First-principles data

Calculations on a (11-20)-oriented surface of Li2HCl (space group R-3m, #166) (8.3 Å slab) with r2SCAN yield a conduction band minimum below the vacuum level of 1.4 eV.

With PW91, we obtain for a (010)-oriented surface of RbAgHfTe3 (space group P21/m, #11) (12.5 Å slab) a conduction band minimum below the vacuum level of 3.7 eV.

With PBEsol, we obtain for a sheet of Sn2GeS2Se4 (remark: doubtful) a conduction band minimum below the vacuum level of 5.4 eV.

With PBE+D3(BJ), we obtain for a two-dimensional crystal of ZrSSe (space group P-3m1, #164) (layer number N = 1) a conduction band minimum below the vacuum level of 5.2 eV.

With PW91, we obtain for a (11-20)-oriented surface of LaCuNCl (space group R3m, #160) (8.0 Å slab) a conduction band minimum below the vacuum level of 1.5 eV.

With PBE, we obtain for a (100)-oriented surface of alpha-WO3 (space group P4/ncc, #130) (13.2 Å slab) a conduction band minimum below the vacuum level of 7.6 eV. As measured, WO3 (P21/c) has an electron affinity of 6.4 eV.

Calculations on a (10-10)-oriented surface of KAgBr2 (space group P-3m1, #164) (14.7 Å slab) with PW91 yield a conduction band minimum below the vacuum level of 3.3 eV.

Calculations on a (0001)-oriented surface of beta-Si3N4 (space group P63/m, #176) (7.3 Å slab) with PBE+D3 yield a conduction band minimum below the vacuum level of 3.7 eV. In experiments on Si3N4 (amorphous), the electron affinity is 2.1 eV.